DFT results

Task: estimate the BLYP result for HfTiN (space group Pmn21).
Answer: near-Fermi-level density of states (DOS, window half-width ≈ 0.2 eV) 0.480 states/eV per atom

Q: What does DFT-PBE give for Cd3F2Br3Cl (space group Fmm2)?
A: The average distance between Cl and its 3 nearest neighbours is 2.680 Å.